DFT results

[PBE] ordered GaAs0.6Sb0.4 (Cm), (010) facet, film thickness 6.3 Å: calculated smallest direct gap = 0.562 eV; vs expt.: GaAs0.6Sb0.4 (alloy, F-43m): band gap 0.95 eV (298 K, E0 transition; flash-evaporated films and bulk samples, optical measurement)
[MACE-MPA-0 (machine-learned potential)] WCoCuAl (P4mm), (110) facet, film thickness 3.9 Å: surface energy = 2.01 J/m2
[PBE] WPt (P4/mmm), (110) facet, film thickness 11.6 Å: work function = 4.64 eV
[SevenNet-0 (machine-learned potential)] AgPd3Zn4 (R-3m): elastic constant C44 = 26.94 GPa, highest zone-centre vibration of the computed cell = 199.8 cm⁻¹, energy of mixing from AgZn and PdZn in the R-3m structure = -14.96 meV/atom